First-principles data

- Ga4Si (I41/a): DFT-r2SCAN E_form 0.23 eV per atom
- V3BrF7 (P42/mmc): r2SCAN+U E_form -2.81 eV per atom